DFT results

Within PBE, SrCdVO4 [I4mm] is found to have a volume per atom of 12.7 Å³ per atom.
Bi₄Te₂Se [R3̄m] (ε_[11̄00] = -0.8%, uniaxial) was studied in PBE+D3 (remark: doubtful: the gap is so narrow that the bands may be crossed or inverted), where its computed bandgap equals 0.09 eV.
Ag₂Cu₃NiSn₂ [R3m] (under 3 GPa) was studied in PBE, where its volume change equals -2.817 %.
Within MACE-MPA-0 (machine-learned potential), CoAg₂Al [P3m1] (under 5 GPa) is found to have a volume per atom of 14.7 Å³ per atom.
HfZrNi₂Sn₂ [R3m] (ε_[0001] = +1%, uniaxial) was studied in PBE, where its volume per atom equals 19.3 Å³ per atom.
Within MACE-MPA-0 (machine-learned potential), CSi₃ [R3̄m] is found to have an isotropic shear modulus μ (Hill approximation) of 34.32 GPa, an aggregate Young's modulus Y (VRH) of 91.17 GPa, an elastic tensor component C11 of 164.4 GPa, an elastic tensor component C12 of 91.61 GPa, an elastic tensor component C13 of 34.13 GPa and an elastic tensor component C33 of 158.0 GPa.
AsTe [Fm3̄m] was studied in PBEsol (remark: without LO-TO splitting), where its highest-frequency Γ mode without LO–TO splitting equals 152 1/cm.
Within PET-MAD-S 1.6 (machine-learned potential), InGaAl₂N₄ [I4̄] (+2.4% [100] uniaxial strain, lateral dimensions fixed) is found to have a strain-induced change in total energy of 5.664 meV/atom and a uniaxial stress (+ tensile, − compressive) of 6.413 GPa.
Within PBEsol, MoCo2 [Fd-3m] is found to have a density of 10.21 g cm⁻³, a mean nearest-neighbour (NN) spacing of 2.441 Å, a lattice constant a of 6.528 Å and an average distance from the Mo site to its 16 nearest neighbors of 2.737 Å.
Within PBE, ScInCd2Al2O8 [Pm] (at 6 GPa) is found to have a lattice constant a of 5.709 Å, a lattice constant b of 3.286 Å, a c-axis lattice parameter of 9.136 Å, a density of 5.625 g cm⁻³, a mean nearest-neighbour (NN) spacing of 1.978 Å and a minimum distance from Al to its nearest neighbors of 1.833 Å.
Na₆Cl₅Br [Cmmm] (biaxial ε_∥ = -0.5%, (010) plane) was studied in PBE (remark: without LO-TO splitting), where its highest-frequency Γ mode without LO–TO splitting equals 198 1/cm.
gadolinium nickel borocarbide [I4/mmm] was studied in rSCAN, where its density of electronic states g(E) within roughly 0.2 eV on either side of the Fermi level equals 0.415 states/eV per atom, its spin polarization P close to the Fermi level equals -0.05 % and its largest on-site spin moment equals 6.780 μB.